compound, system, theory, remark, result
gaseous ScCl2Br, name: bromodichloroscandium, ωB97M-V//ωB97X-D3(BJ), -, "cation energy change on optimisation from the neutral molecule's geometry -0.60 eV; ΔE_relax (anion, neutral geometry → anion geometry) -0.28 eV"
gaseous SOF2, name: thionyl fluoride, ωB97M-V//ωB97X-D3(BJ), -, cation energy change on optimisation from the neutral molecule's geometry -0.38 eV
gaseous SiOClBr, name: bromochlorooxosilicon, ωB97M-V//ωB97X-D3(BJ), -, "cation energy change on optimisation from the neutral molecule's geometry -0.55 eV; ΔE_relax (anion, neutral geometry → anion geometry) -1.38 eV"
gaseous OsI, name: osmium monoiodide, ωB97M-V//ωB97X-D3(BJ), "not a one-electron transition, so may not be a spectrum's first strong band", "cation energy change on optimisation from the neutral molecule's geometry -0.13 eV; ΔE_relax (anion, neutral geometry → anion geometry) -0.21 eV"